Relaxed structures from a DFT study of the reaction Si-H* + InMe3 → Si-InMe2* + CH4 (ligand exchange on a hydrogen-ended surface) on Si0.5Ge0.5(100)-(2×1), with one H on each dimer atom

They can include metastable forms and reference structures, such as a clean host or a free molecule. Learned potentials proposed many of the starting structures, and made any amorphous part.

A slab (C3Ge28H33InSi28), relaxed in r2SCAN+rVV10 with the first 32 atoms held:
93
Lattice="11.0667 0 0 0 11.0667 0 0 0 27.5" pbc="T T F"
H 3.598 0.842 6.015
H 9.121 0.841 6.005
H 4.704 1.916 6.021
H 10.257 1.954 6.036
H 0.807 3.582 6.037
H 6.372 3.599 6.016
H 1.93 4.685 6.029
H 7.483 4.721 6.046
H 9.133 6.326 6.044
H 3.584 6.371 6
H 4.724 7.489 6.036
H 10.237 7.505 6.044
H 0.831 9.102 6.049
H 6.342 9.119 6.042
H 1.928 10.234 6.016
H 7.467 10.225 6.018
Ge 2.767 0 6.959
Ge 8.3 0 6.959
Si 0 2.767 6.959
Ge 5.533 2.767 6.959
Ge 2.767 5.533 6.959
Si 8.3 5.533 6.959
Si 0 8.3 6.959
Si 5.533 8.3 6.959
Si 1.383 1.383 8.343
Ge 6.917 1.383 8.343
Si 4.15 4.15 8.343
Ge 9.683 4.15 8.343
Si 1.383 6.917 8.343
Si 6.917 6.917 8.343
Ge 4.15 9.683 8.343
Ge 9.683 9.683 8.343
Si 2.724 2.806 9.674
Si 0.05 5.512 9.702
Ge 5.535 5.532 9.721
Ge 2.754 8.278 9.742
Si 8.259 8.304 9.687
Si 5.55 11.047 9.714
Ge 11.063 0.047 9.76
Ge 8.332 2.741 9.788
Ge 4.12 1.385 10.983
Ge 9.663 6.899 10.984
Si 1.365 4.125 11.133
Si 6.935 4.163 11.063
Si 1.394 9.703 11.055
Si 9.714 1.399 11.232
Ge 4.164 6.919 11.22
Ge 6.909 9.669 11.168
Ge 5.537 2.772 12.366
Si 8.282 5.543 12.36
Ge 11.051 8.325 12.359
Si 2.77 11.058 12.352
Si 0.031 2.768 12.584
Ge 2.73 5.487 12.608
Si 5.543 8.306 12.636
Ge 8.337 11.065 12.642
Si 1.467 1.298 13.819
Si 6.991 6.84 13.843
Si 4.091 9.777 13.827
Ge 6.825 1.441 13.944
Ge 4.223 4.074 13.943
Ge 9.63 4.239 13.862
Ge 1.283 6.976 13.914
Si 9.768 9.6 13.913
Si 0.539 10.561 15.016
Si 4.992 0.452 15.116
Si 6.058 5.082 15.107
Si 10.529 6.051 15.139
Ge 8.8 7.775 15.128
Ge 2.288 8.851 15.104
Ge 3.264 2.176 15.15
Ge 7.768 3.333 15.164
H 0.255 10.935 16.446
H 5.324 0.027 16.505
H 8.219 0.066 16.461
H 5.711 5.495 16.499
H 10.881 5.67 16.536
H 2.838 2.517 16.584
H 10.976 2.908 16.614
H 8.164 3.007 16.608
H 8.377 8.142 16.556
H 2.66 8.538 16.561
C 8.255 0.14 17.552
C 10.928 2.784 17.699
H 7.505 0.873 17.854
H 7.99 10.237 17.971
H 0.849 2.982 18.116
H 10.229 3.53 18.083
In 10.242 0.774 18.182
H 0.128 9.508 19.299
H 1.424 10.721 19.313
C 0.359 10.559 19.478
H 0.141 10.78 20.525

A slab (C3Ge28H33InSi28), relaxed in r2SCAN+rVV10 with the first 32 atoms held:
93
Lattice="11.0667 0 0 0 11.0667 0 0 0 27.5" pbc="T T F"
H 3.598 0.842 6.015
H 9.121 0.841 6.005
H 4.704 1.916 6.021
H 10.257 1.954 6.036
H 0.807 3.582 6.037
H 6.372 3.599 6.016
H 1.93 4.685 6.029
H 7.483 4.721 6.046
H 9.133 6.326 6.044
H 3.584 6.371 6
H 4.724 7.489 6.036
H 10.237 7.505 6.044
H 0.831 9.102 6.049
H 6.342 9.119 6.042
H 1.928 10.234 6.016
H 7.467 10.225 6.018
Ge 2.767 0 6.959
Ge 8.3 0 6.959
Si 0 2.767 6.959
Ge 5.533 2.767 6.959
Ge 2.767 5.533 6.959
Si 8.3 5.533 6.959
Si 0 8.3 6.959
Si 5.533 8.3 6.959
Si 1.383 1.383 8.343
Ge 6.917 1.383 8.343
Si 4.15 4.15 8.343
Ge 9.683 4.15 8.343
Si 1.383 6.917 8.343
Si 6.917 6.917 8.343
Ge 4.15 9.683 8.343
Ge 9.683 9.683 8.343
Si 2.726 2.808 9.676
Si 0.053 5.512 9.701
Ge 5.532 5.533 9.721
Ge 2.752 8.277 9.741
Si 8.259 8.304 9.687
Si 5.549 11.049 9.714
Ge 11.064 0.045 9.761
Ge 8.332 2.74 9.787
Ge 4.119 1.385 10.986
Ge 9.671 6.903 10.981
Si 1.369 4.128 11.137
Si 6.932 4.161 11.06
Si 1.394 9.7 11.056
Si 9.715 1.399 11.231
Ge 4.159 6.916 11.221
Ge 6.907 9.67 11.167
Si 8.287 5.543 12.344
Ge 5.536 2.773 12.372
Ge 11.056 8.322 12.368
Si 2.767 11.056 12.352
Si 0.039 2.764 12.58
Ge 2.724 5.494 12.624
Si 5.532 8.31 12.63
Ge 8.341 11.059 12.639
Si 1.46 1.284 13.819
Ge 9.636 4.244 13.845
Si 6.998 6.851 13.816
Si 4.079 9.774 13.832
Ge 6.828 1.433 13.942
Ge 1.281 6.986 13.945
Si 9.781 9.607 13.914
Ge 4.212 4.065 13.956
Si 4.994 0.444 15.116
Si 6.086 5.07 15.056
Si 10.512 6.052 15.144
Ge 8.791 7.784 15.12
Ge 2.269 8.879 15.129
Si 0.51 10.592 15.072
Ge 3.255 2.16 15.157
Ge 7.793 3.32 15.157
H 2.668 5.443 16.428
H 5.79 5.566 16.448
H 5.342 0.015 16.501
H 10.825 5.65 16.543
H 8.343 8.149 16.543
H 0.166 11.01 16.463
H 2.819 2.49 16.589
H 8.192 3.014 16.608
H 2.681 8.553 16.572
H 5.549 2.586 17.385
C 2.629 5.384 17.52
H 1.948 4.574 17.783
H 2.224 6.325 17.895
In 4.626 5.007 18.308
C 5.372 2.963 18.395
H 5.545 7.574 18.696
H 4.636 2.305 18.862
H 6.308 2.9 18.949
H 6.815 6.433 19.185
C 5.744 6.635 19.215
H 5.449 6.757 20.259

A slab (C3Ge28H33InSi28), relaxed in r2SCAN+rVV10 with the first 32 atoms held:
93
Lattice="11.0667 0 0 0 11.0667 0 0 0 27.5" pbc="T T F"
H 3.598 0.842 6.015
H 9.121 0.841 6.005
H 4.704 1.916 6.021
H 10.257 1.954 6.036
H 0.807 3.582 6.037
H 6.372 3.599 6.016
H 1.93 4.685 6.029
H 7.483 4.721 6.046
H 9.133 6.326 6.044
H 3.584 6.371 6
H 4.724 7.489 6.036
H 10.237 7.505 6.044
H 0.831 9.102 6.049
H 6.342 9.119 6.042
H 1.928 10.234 6.016
H 7.467 10.225 6.018
Ge 2.767 0 6.959
Ge 8.3 0 6.959
Si 0 2.767 6.959
Ge 5.533 2.767 6.959
Ge 2.767 5.533 6.959
Si 8.3 5.533 6.959
Si 0 8.3 6.959
Si 5.533 8.3 6.959
Si 1.383 1.383 8.343
Ge 6.917 1.383 8.343
Si 4.15 4.15 8.343
Ge 9.683 4.15 8.343
Si 1.383 6.917 8.343
Si 6.917 6.917 8.343
Ge 4.15 9.683 8.343
Ge 9.683 9.683 8.343
Si 2.724 2.808 9.675
Si 0.05 5.513 9.702
Ge 5.532 5.535 9.722
Ge 2.753 8.278 9.742
Si 8.258 8.303 9.689
Si 5.551 11.046 9.713
Ge 11.064 0.045 9.761
Ge 8.332 2.741 9.786
Ge 4.122 1.385 10.981
Ge 9.664 6.898 10.986
Si 1.367 4.131 11.134
Si 6.933 4.163 11.059
Si 1.395 9.7 11.057
Si 9.714 1.397 11.229
Ge 4.161 6.921 11.224
Ge 6.905 9.666 11.17
Si 2.775 11.056 12.35
Ge 5.536 2.775 12.364
Si 8.278 5.542 12.356
Ge 11.053 8.32 12.364
Si 0.033 2.769 12.575
Ge 2.728 5.494 12.619
Si 5.538 8.306 12.644
Ge 8.336 11.061 12.636
Si 1.47 1.301 13.805
Si 6.99 6.836 13.845
Si 4.084 9.78 13.84
Ge 6.826 1.44 13.936
Ge 4.226 4.075 13.947
Ge 9.629 4.237 13.851
Ge 1.281 6.984 13.937
Si 9.768 9.598 13.908
Si 0.52 10.589 15.018
Si 4.995 0.459 15.119
Si 6.066 5.075 15.115
Si 10.52 6.041 15.145
Ge 8.794 7.776 15.131
Ge 2.273 8.873 15.128
Ge 3.259 2.18 15.15
Ge 7.777 3.322 15.165
H 0.135 0.009 16.392
H 5.351 0.044 16.507
H 5.719 5.489 16.506
H 10.858 5.625 16.536
H 2.815 2.527 16.578
H 8.185 2.977 16.605
H 8.354 8.158 16.551
H 2.661 8.552 16.578
H 0.052 8.152 17.318
H 3.01 10.938 17.901
H 8.883 0.491 18.359
C 0.016 8.415 18.378
H 10.015 1.847 18.55
In 0.373 10.552 18.6
C 2.427 0.18 18.772
H 10.104 8.123 18.759
C 9.766 0.843 18.894
H 2.483 1.264 18.863
H 0.786 7.831 18.884
H 2.893 10.797 19.651
H 9.518 0.902 19.956

A slab (C3Ge28H33InSi28), relaxed in r2SCAN+rVV10 with the first 32 atoms held:
93
Lattice="11.0667 0 0 0 11.0667 0 0 0 27.5" pbc="T T F"
H 3.598 0.842 6.015
H 9.121 0.841 6.006
H 4.704 1.916 6.021
H 10.257 1.954 6.036
H 0.807 3.582 6.037
H 6.372 3.599 6.017
H 1.93 4.685 6.029
H 7.483 4.721 6.046
H 9.133 6.326 6.044
H 3.584 6.371 6
H 4.724 7.488 6.036
H 10.237 7.505 6.044
H 0.831 9.102 6.049
H 6.342 9.119 6.042
H 1.928 10.234 6.017
H 7.467 10.225 6.018
Ge 2.767 0 6.959
Ge 8.3 0 6.959
Si 0 2.767 6.959
Ge 5.533 2.767 6.959
Ge 2.767 5.533 6.959
Si 8.3 5.533 6.959
Si 0 8.3 6.959
Si 5.533 8.3 6.959
Si 1.383 1.383 8.343
Ge 6.917 1.383 8.343
Si 4.15 4.15 8.343
Ge 9.683 4.15 8.343
Si 1.383 6.917 8.343
Si 6.917 6.917 8.343
Ge 4.15 9.683 8.343
Ge 9.683 9.683 8.343
Si 2.724 2.806 9.673
Si 0.05 5.512 9.702
Ge 5.535 5.532 9.721
Ge 2.754 8.278 9.742
Si 8.258 8.304 9.687
Si 5.55 11.046 9.714
Ge 11.063 0.047 9.76
Ge 8.333 2.741 9.788
Ge 4.12 1.385 10.982
Ge 9.663 6.899 10.984
Si 1.365 4.125 11.133
Si 6.935 4.163 11.062
Si 1.394 9.704 11.054
Si 9.714 1.398 11.232
Ge 4.164 6.918 11.22
Ge 6.909 9.669 11.168
Ge 5.537 2.772 12.364
Si 8.282 5.543 12.359
Ge 11.05 8.325 12.358
Si 2.77 11.057 12.351
Si 0.031 2.767 12.584
Ge 2.729 5.487 12.607
Si 5.543 8.306 12.635
Ge 8.337 11.064 12.642
Si 1.467 1.298 13.819
Si 6.991 6.84 13.841
Si 4.091 9.777 13.826
Ge 6.825 1.441 13.943
Ge 4.223 4.074 13.941
Ge 9.629 4.239 13.861
Ge 1.283 6.976 13.913
Si 9.769 9.601 13.913
Si 0.54 10.56 15.017
Si 4.992 0.452 15.114
Ge 3.264 2.177 15.148
Si 6.057 5.082 15.105
Si 10.529 6.052 15.137
Ge 8.799 7.775 15.126
Ge 2.288 8.85 15.102
Ge 7.767 3.333 15.163
H 8.225 0.081 16.445
H 0.258 10.93 16.449
H 5.325 0.027 16.503
H 5.71 5.496 16.496
H 10.881 5.673 16.534
H 2.839 2.518 16.583
H 10.99 2.895 16.576
H 8.162 3.007 16.607
H 8.376 8.14 16.554
H 2.66 8.537 16.56
C 8.259 0.144 17.537
C 10.929 2.793 17.663
H 7.5 0.865 17.846
H 8.005 10.234 17.947
H 10.226 3.546 18.024
H 0.846 2.998 18.087
In 10.237 0.793 18.178
H 0.129 9.551 19.334
H 1.395 10.794 19.413
C 0.326 10.606 19.523
H 0.049 10.822 20.557

A slab (C2Ge28H29InSi28), relaxed in r2SCAN+rVV10 with the first 32 atoms held:
88
Lattice="11.0667 0 0 0 11.0667 0 0 0 27.5" pbc="T T F"
H 3.598 0.842 6.015
H 9.121 0.841 6.005
H 4.704 1.916 6.021
H 10.257 1.954 6.036
H 0.807 3.582 6.037
H 6.372 3.599 6.017
H 1.93 4.685 6.029
H 7.483 4.721 6.046
H 9.133 6.326 6.044
H 3.584 6.371 6
H 4.724 7.489 6.036
H 10.237 7.505 6.044
H 0.831 9.102 6.049
H 6.342 9.119 6.042
H 1.928 10.234 6.017
H 7.467 10.225 6.018
Ge 2.767 0 6.959
Ge 8.3 0 6.959
Si 0 2.767 6.959
Ge 5.533 2.767 6.959
Ge 2.767 5.533 6.959
Si 8.3 5.533 6.959
Si 0 8.3 6.959
Si 5.533 8.3 6.959
Si 1.383 1.383 8.343
Ge 6.917 1.383 8.343
Si 4.15 4.15 8.343
Ge 9.683 4.15 8.343
Si 1.383 6.917 8.343
Si 6.917 6.917 8.343
Ge 4.15 9.683 8.343
Ge 9.683 9.683 8.343
Si 2.726 2.808 9.678
Si 0.051 5.51 9.7
Ge 5.533 5.534 9.723
Ge 2.754 8.279 9.738
Si 8.257 8.302 9.691
Si 5.551 11.046 9.713
Ge 11.063 0.047 9.759
Ge 8.332 2.742 9.784
Ge 4.123 1.383 10.986
Ge 9.665 6.892 10.983
Si 1.369 4.134 11.139
Si 6.935 4.162 11.061
Si 1.396 9.702 11.05
Si 9.713 1.402 11.227
Ge 4.161 6.923 11.221
Ge 6.899 9.665 11.174
Ge 11.053 8.321 12.349
Si 2.767 11.057 12.349
Ge 5.54 2.773 12.368
Si 8.281 5.541 12.36
Si 0.04 2.764 12.577
Ge 2.729 5.505 12.623
Ge 8.342 11.056 12.63
Si 5.524 8.307 12.651
Si 1.448 1.271 13.807
Si 6.99 6.84 13.844
Si 4.062 9.783 13.849
Ge 6.832 1.429 13.939
Ge 4.227 4.077 13.945
Ge 9.641 4.239 13.857
Ge 1.281 7.008 13.936
Si 9.802 9.618 13.888
Si 4.984 0.464 15.111
Ge 3.245 2.179 15.129
Si 6.064 5.079 15.116
Si 10.517 6.066 15.132
Ge 8.8 7.802 15.103
Si 0.454 10.648 15.125
Ge 7.779 3.324 15.155
Ge 2.227 8.916 15.152
H 5.32 0.055 16.507
H 5.729 5.482 16.514
H 10.85 5.686 16.536
H 8.374 8.159 16.535
H 2.836 2.519 16.57
H 8.196 2.977 16.602
H 2.646 8.551 16.587
H 7.84 10.812 17.01
In 10.371 0.756 17.149
H 0.341 3.279 17.066
C 0.114 2.617 17.902
C 8.504 10.983 17.859
H 8.68 10.022 18.345
H 1.042 2.433 18.445
H 8.019 0.595 18.56
H 10.464 3.105 18.562

A slab (C2Ge28H29InSi28), relaxed in r2SCAN+rVV10 with the first 32 atoms held:
88
Lattice="11.0667 0 0 0 11.0667 0 0 0 27.5" pbc="T T F"
H 3.598 0.842 6.015
H 9.121 0.841 6.005
H 4.704 1.916 6.021
H 10.257 1.954 6.036
H 0.807 3.582 6.037
H 6.372 3.599 6.017
H 1.93 4.685 6.029
H 7.483 4.721 6.046
H 9.133 6.326 6.044
H 3.584 6.371 6
H 4.724 7.489 6.036
H 10.237 7.505 6.044
H 0.831 9.102 6.049
H 6.342 9.119 6.042
H 1.928 10.234 6.017
H 7.467 10.225 6.018
Ge 2.767 0 6.959
Ge 8.3 0 6.959
Si 0 2.767 6.959
Ge 5.533 2.767 6.959
Ge 2.767 5.533 6.959
Si 8.3 5.533 6.959
Si 0 8.3 6.959
Si 5.533 8.3 6.959
Si 1.383 1.383 8.343
Ge 6.917 1.383 8.343
Si 4.15 4.15 8.343
Ge 9.683 4.15 8.343
Si 1.383 6.917 8.343
Si 6.917 6.917 8.343
Ge 4.15 9.683 8.343
Ge 9.683 9.683 8.343
Si 2.725 2.807 9.673
Si 0.051 5.511 9.702
Ge 5.533 5.533 9.72
Ge 2.756 8.278 9.744
Si 8.258 8.303 9.685
Si 5.55 11.047 9.716
Ge 11.063 0.048 9.758
Ge 8.331 2.739 9.791
Ge 4.118 1.387 10.985
Ge 9.663 6.9 10.981
Si 1.368 4.124 11.133
Si 6.929 4.164 11.062
Si 1.396 9.707 11.051
Si 9.713 1.393 11.234
Ge 4.171 6.92 11.226
Ge 6.909 9.665 11.17
Ge 11.049 8.33 12.349
Ge 5.529 2.778 12.37
Si 8.281 5.544 12.353
Si 2.77 11.058 12.354
Si 0.032 2.764 12.578
Ge 2.728 5.495 12.609
Si 5.552 8.305 12.649
Ge 8.34 11.048 12.646
Si 1.451 1.283 13.82
Ge 9.644 4.256 13.841
Si 4.085 9.775 13.833
Ge 6.828 1.439 13.935
Si 7.009 6.832 13.858
Ge 1.265 6.978 13.902
Si 9.786 9.588 13.922
Ge 4.218 4.084 13.955
Si 4.994 0.455 15.113
Ge 3.252 2.174 15.14
Ge 7.787 3.328 15.148
Si 6.069 5.072 15.114
Ge 2.266 8.862 15.099
Si 0.517 10.578 15.066
Si 10.583 5.998 15.206
Ge 8.838 7.745 15.151
H 5.334 0.045 16.508
H 5.732 5.483 16.51
H 0.183 10.974 16.467
H 2.815 2.514 16.581
H 8.175 2.989 16.597
H 8.388 8.145 16.567
H 2.668 8.553 16.551
H 10.666 2.319 17.007
In 0.657 4.835 17.235
H 2.713 6.624 17.743
C 10.948 2.915 17.875
H 3.287 4.95 17.887
C 2.467 5.634 18.117
H 0.632 2.378 18.454
H 10.056 3.061 18.488
H 2.353 5.673 19.202

A slab (C2Ge28H29InSi28), relaxed in r2SCAN+rVV10 with the first 32 atoms held:
88
Lattice="11.0667 0 0 0 11.0667 0 0 0 27.5" pbc="T T F"
H 3.598 0.842 6.015
H 9.121 0.841 6.005
H 4.704 1.916 6.021
H 10.257 1.954 6.036
H 0.807 3.582 6.037
H 6.372 3.599 6.017
H 1.93 4.685 6.029
H 7.483 4.721 6.046
H 9.133 6.326 6.044
H 3.584 6.371 6
H 4.724 7.489 6.036
H 10.237 7.505 6.044
H 0.831 9.102 6.049
H 6.342 9.119 6.042
H 1.928 10.234 6.017
H 7.467 10.225 6.018
Ge 2.767 0 6.959
Ge 8.3 0 6.959
Si 0 2.767 6.959
Ge 5.533 2.767 6.959
Ge 2.767 5.533 6.959
Si 8.3 5.533 6.959
Si 0 8.3 6.959
Si 5.533 8.3 6.959
Si 1.383 1.383 8.343
Ge 6.917 1.383 8.343
Si 4.15 4.15 8.343
Ge 9.683 4.15 8.343
Si 1.383 6.917 8.343
Si 6.917 6.917 8.343
Ge 4.15 9.683 8.343
Ge 9.683 9.683 8.343
Si 2.725 2.806 9.673
Si 0.051 5.512 9.702
Ge 5.532 5.534 9.72
Ge 2.755 8.279 9.744
Si 8.258 8.303 9.686
Si 5.55 11.046 9.716
Ge 11.063 0.048 9.759
Ge 8.332 2.739 9.789
Ge 4.117 1.383 10.985
Ge 9.664 6.9 10.981
Si 1.369 4.124 11.133
Si 6.931 4.163 11.058
Si 1.396 9.708 11.054
Si 9.713 1.392 11.234
Ge 4.169 6.923 11.225
Ge 6.908 9.664 11.171
Si 8.279 5.545 12.35
Ge 5.537 2.771 12.362
Ge 11.051 8.328 12.35
Si 2.768 11.059 12.36
Si 0.032 2.764 12.578
Ge 2.728 5.496 12.607
Ge 8.341 11.046 12.646
Si 5.55 8.306 12.652
Si 1.452 1.287 13.826
Ge 9.642 4.255 13.836
Si 4.081 9.775 13.841
Ge 6.828 1.436 13.935
Ge 4.23 4.084 13.938
Si 7.008 6.832 13.857
Ge 1.262 6.974 13.904
Si 9.788 9.588 13.923
Si 4.99 0.46 15.116
Ge 3.255 2.188 15.136
Ge 7.789 3.325 15.144
Si 6.073 5.069 15.11
Ge 8.836 7.744 15.15
Ge 2.263 8.855 15.108
Si 0.518 10.579 15.072
Si 10.577 5.996 15.205
H 5.334 0.055 16.512
H 5.734 5.472 16.507
H 0.178 10.978 16.47
H 2.819 2.545 16.575
H 8.175 2.989 16.594
H 8.386 8.142 16.566
H 2.658 8.526 16.558
H 3.142 5.951 16.997
H 10.598 2.334 17.19
In 0.658 4.816 17.223
C 2.581 5.589 17.859
C 10.87 2.992 18.014
H 3.153 4.809 18.361
H 2.437 6.427 18.545
H 9.964 3.216 18.579
H 0.52 2.484 18.659

A slab (C2Ge28H29InSi28), relaxed in r2SCAN+rVV10 with the first 32 atoms held:
88
Lattice="11.0667 0 0 0 11.0667 0 0 0 27.5" pbc="T T F"
H 3.598 0.842 6.015
H 9.121 0.841 6.006
H 4.704 1.916 6.021
H 10.257 1.954 6.036
H 0.807 3.582 6.037
H 6.372 3.599 6.017
H 1.93 4.685 6.029
H 7.483 4.721 6.046
H 9.133 6.326 6.044
H 3.584 6.371 6
H 4.724 7.488 6.036
H 10.237 7.505 6.044
H 0.831 9.102 6.049
H 6.342 9.119 6.042
H 1.928 10.234 6.017
H 7.467 10.225 6.018
Ge 2.767 0 6.959
Ge 8.3 0 6.959
Si 0 2.767 6.959
Ge 5.533 2.767 6.959
Ge 2.767 5.533 6.959
Si 8.3 5.533 6.959
Si 0 8.3 6.959
Si 5.533 8.3 6.959
Si 1.383 1.383 8.343
Ge 6.917 1.383 8.343
Si 4.15 4.15 8.343
Ge 9.683 4.15 8.343
Si 1.383 6.917 8.343
Si 6.917 6.917 8.343
Ge 4.15 9.683 8.343
Ge 9.683 9.683 8.343
Si 2.726 2.807 9.677
Si 0.051 5.51 9.701
Ge 5.533 5.535 9.722
Ge 2.753 8.279 9.739
Si 8.256 8.302 9.691
Si 5.551 11.046 9.714
Ge 11.063 0.047 9.759
Ge 8.332 2.741 9.785
Ge 4.122 1.382 10.984
Ge 9.665 6.893 10.983
Si 1.37 4.133 11.139
Si 6.934 4.163 11.059
Si 1.396 9.702 11.051
Si 9.714 1.401 11.227
Ge 4.16 6.922 11.221
Ge 6.899 9.664 11.174
Si 2.767 11.058 12.349
Ge 5.537 2.775 12.363
Si 8.278 5.542 12.358
Ge 11.051 8.323 12.35
Si 0.04 2.764 12.577
Ge 2.729 5.504 12.623
Ge 8.342 11.056 12.629
Si 5.524 8.306 12.651
Si 1.448 1.271 13.809
Si 6.989 6.838 13.845
Si 4.061 9.782 13.848
Ge 6.829 1.43 13.93
Ge 4.228 4.077 13.946
Ge 9.64 4.24 13.853
Ge 1.28 7.007 13.935
Si 9.801 9.62 13.891
Si 4.986 0.463 15.107
Ge 3.246 2.178 15.129
Si 6.069 5.074 15.117
Si 10.516 6.066 15.131
Ge 8.798 7.802 15.103
Si 0.457 10.646 15.127
Ge 7.782 3.317 15.152
Ge 2.227 8.914 15.15
H 5.331 0.054 16.501
H 5.731 5.478 16.514
H 10.851 5.682 16.534
H 8.371 8.158 16.535
H 2.84 2.518 16.571
H 8.2 2.959 16.597
H 2.648 8.549 16.585
H 0.309 3.27 17.059
In 10.416 0.717 17.194
H 7.874 10.797 17.204
C 0.125 2.609 17.906
C 8.613 10.896 18.002
H 1.071 2.458 18.428
H 8.819 9.9 18.393
H 10.476 3.079 18.58
H 8.201 0.456 18.793

A slab (C2Ge28H29InSi28), relaxed in r2SCAN+rVV10 with the first 32 atoms held:
88
Lattice="11.0667 0 0 0 11.0667 0 0 0 27.5" pbc="T T F"
H 3.598 0.842 6.015
H 9.121 0.841 6.005
H 4.704 1.916 6.021
H 10.257 1.954 6.036
H 0.807 3.582 6.037
H 6.372 3.599 6.017
H 1.93 4.685 6.029
H 7.483 4.721 6.046
H 9.133 6.326 6.044
H 3.584 6.371 6
H 4.724 7.489 6.036
H 10.237 7.505 6.044
H 0.831 9.102 6.049
H 6.342 9.119 6.042
H 1.928 10.234 6.017
H 7.467 10.225 6.018
Ge 2.767 0 6.959
Ge 8.3 0 6.959
Si 0 2.767 6.959
Ge 5.533 2.767 6.959
Ge 2.767 5.533 6.959
Si 8.3 5.533 6.959
Si 0 8.3 6.959
Si 5.533 8.3 6.959
Si 1.383 1.383 8.343
Ge 6.917 1.383 8.343
Si 4.15 4.15 8.343
Ge 9.683 4.15 8.343
Si 1.383 6.917 8.343
Si 6.917 6.917 8.343
Ge 4.15 9.683 8.343
Ge 9.683 9.683 8.343
Si 2.726 2.808 9.678
Si 0.051 5.51 9.701
Ge 5.532 5.535 9.722
Ge 2.753 8.279 9.739
Si 8.256 8.302 9.691
Si 5.551 11.046 9.714
Ge 11.063 0.047 9.759
Ge 8.332 2.741 9.785
Ge 4.122 1.382 10.985
Ge 9.665 6.894 10.983
Si 1.37 4.133 11.139
Si 6.934 4.163 11.059
Si 1.395 9.702 11.051
Si 9.713 1.401 11.227
Ge 4.161 6.923 11.222
Ge 6.899 9.664 11.175
Si 2.766 11.058 12.35
Ge 5.537 2.775 12.365
Si 8.278 5.543 12.358
Ge 11.051 8.323 12.351
Si 0.04 2.764 12.576
Ge 2.73 5.505 12.624
Ge 8.342 11.056 12.631
Si 5.524 8.306 12.652
Si 1.446 1.271 13.809
Si 6.99 6.839 13.846
Si 4.061 9.782 13.849
Ge 6.828 1.43 13.932
Ge 4.228 4.077 13.947
Ge 9.64 4.241 13.851
Ge 1.281 7.008 13.936
Si 9.802 9.619 13.892
Si 4.984 0.464 15.109
Ge 3.245 2.179 15.129
Si 6.069 5.074 15.118
Si 10.517 6.064 15.131
Ge 8.8 7.801 15.105
Si 0.456 10.646 15.13
Ge 7.784 3.318 15.153
Ge 2.227 8.916 15.153
H 5.326 0.055 16.504
H 5.732 5.477 16.515
H 10.851 5.677 16.534
H 8.376 8.156 16.538
H 2.837 2.519 16.571
H 8.205 2.965 16.598
H 2.648 8.55 16.587
H 7.866 10.776 17.025
H 0.36 3.262 17.149
In 10.393 0.736 17.174
C 8.519 10.972 17.877
C 0.149 2.574 17.969
H 8.693 10.025 18.39
H 1.086 2.376 18.492
H 8.026 0.601 18.555
H 10.507 3.038 18.655
